{"compound": "NiSi2 (nickel disilicide)", "space_group": "Fm-3m, No. 225", "system": "C1 fluorite lattice, fully relaxed shear along [100] on the (001) plane", "method": "PBEsol", "true shear stress (at 1.4% shear strain) [GPa]": 1.12, "true shear stress (at 3.5% shear strain) [GPa]": 2.65, "true shear stress (at 7% shear strain) [GPa]": 4.78, "true shear stress (at 10.5% shear strain) [GPa]": 6.64, "true shear stress (at 14% shear strain) [GPa]": 8.36, "true shear stress (at 17.5% shear strain) [GPa]": 9.30}